DFT results

| formula | symmetry | functional | remark | magnetic moment [μB/atom] |
|---|---|---|---|---|
| NiAg₂O₂ | C2/m | DFT-r2SCAN | the magnetic order is undecided | 0.00 |